| Formula | Symmetry | Method | Result |
|---|---|---|---|
| Mn2FeAl | Pmmm | r²SCAN | C44 118 GPa; C55 118 GPa; C66 94.1 GPa |
| monoclinic ZnV₃O₈ | Cm | r2SCAN+U | Zn 3d orbital occupancy per atom 9.9; zinc 3d band centre (filled states only, valence band top at zero) -5.06 eV; V 3d orbital occupancy per atom 2.9; vanadium 3d band centre (filled states only, valence band top at zero) -4.50 eV; O 2p orbital occupancy per atom 4.9; oxygen 2p band centre (filled states only, valence band top at zero) -3.88 eV |